crystal, symmetry, system, theory, remark, result
wurtzite zinc monoxide, "P6_3mc, hexagonal", "(V_Zn–H_i) defect complex, defect charge -1, Cs point symmetry", r²SCAN, further local modes may be missing, d(H–O) at the defect 0.982 Å; H···O distance from the defect H atom to the nearest acceptor it points toward 2.513 Å; total magnetic moment (spin contribution) 0 μB
gaseous HfCl2(OMe)2⁻, -, "doublet, anion of: dichlorodimethoxohafnium", ωB97X-D3(BJ), -, Hirshfeld charge q(Hf) 0.43 e; Hirshfeld (stockholder) charge of each Cl atom -0.37 e; Hirshfeld charge per OMe ligand -0.35 e; Hirshfeld Nα − Nβ for the Hf atom 0.88; Hirshfeld spin population per Cl atom 0.03; Hirshfeld α − β electron population on each methoxo ligand 0.03